Computed values

Formula  System  Method  Remark  Molecular adsorption energy (negative if bound) [eV]
amorphous HfO2 with 6.7 OH per nm²  HfCl4 adsorbed on a full inhibitor layer of p-toluidine (bound by toluidine + OH* → C7H8N* + H2O; 4.2 per nm²), less one molecule per cell,, 1.19 nm² cell  ωB97M-V//r²SCAN+rVV10  not checked against measurements; includes a rearrangement of the surface; it binds more strongly between the inhibitors; one patch of a glass that a learned potential made  -1.22